Crystal	Symmetry	System	Method	Remark	Result
Mn₃FePd₃Ni	Imm2	+3% uniaxial deformation along [100]	GGA-PBE	not the ground state	near-Fermi-level density of states (DOS, window half-width ≈ 0.2 eV) 0.794 states/eV per atom; spin polarisation near the Fermi level -64.11 %; maximum spin magnetic moment on a single atom 3.771 μ_B
Zr₅Al₂C₃	R-3m	(0001) in-plane biaxial strain of -1.5%	vdW-DF-cx	-	near-Fermi-level density of states (DOS, window half-width ≈ 0.2 eV) 0.310 states/eV per atom
ordered GaAs₀.₅Sb₀.₅	P-4m2	pressurized to 2 GPa	GGA-PBE	-	near-Fermi-level density of states (DOS, window half-width ≈ 0.2 eV) 0.384 states/eV per atom
In4PSb3	P3m1	+0.8% biaxial strain in the (0001) plane	vdW-DF2	-	near-Fermi-level density of states (DOS, window half-width ≈ 0.2 eV) 0.095 states/eV per atom; E_strain 0.971 meV/atom; mean biaxial stress (tension positive) 0.501 GPa
LiAg₂Pb	Fm-3m	with the lattice vectors of LiAg₂Sn	PBEsol+D3(BJ)	-	near-Fermi-level density of states (DOS, window half-width ≈ 0.2 eV) 0.239 states/eV per atom; mean Fermi velocity ⟨vF⟩ 10.65 10⁵ m/s
Cr₃NiBi₄	P-3m1	-	GGA-PBEsol	-	near-Fermi-level density of states (DOS, window half-width ≈ 0.2 eV) 0.543 states/eV per atom; spin polarisation near the Fermi level 38.43 %; maximum spin magnetic moment on a single atom 3.201 μ_B
BaAl₄	I4/mmm	(001) in-plane biaxial strain of +1.5%	LDA	-	near-Fermi-level density of states (DOS, window half-width ≈ 0.2 eV) 0.299 states/eV per atom; E_strain 3.106 meV/atom; mean biaxial stress (tension positive) 1.416 GPa
CaPdH₃	Pm-3m	with the lattice vectors of CaNiH₃	GGA-PBEsol	doubtful	near-Fermi-level density of states (DOS, window half-width ≈ 0.2 eV) 0.129 states/eV per atom